Calculated properties

(CH₈N₅)(C₄N₅) [P2₁, No. 4] by an optimally tuned hybrid (PBE-based) → min. direct gap minus Eg (optimally tuned hybrid DFT) 0.07 eV, tuned amount of Fock exchange in the short range 37.5 %, spread Ω of the Wannier function used in the optimal tuning 2.94 Å²
In₂AlN₃ [Cmc2₁, No. 36] by an optimally tuned hybrid (PBE-based, with a spin-orbit correction) → min. direct gap minus Eg (optimally tuned hybrid DFT) 0.00 eV
BiCuO₂ [P2₁/m, No. 11] by an optimally tuned hybrid (PBE-based, with a spin-orbit correction) → min. direct gap minus Eg (optimally tuned hybrid DFT) 0.47 eV
K2NaGaAs2 [Ibam] by an optimally tuned hybrid (PBE-based, with a spin-orbit correction) → min. direct gap minus Eg (optimally tuned hybrid DFT) 0.00 eV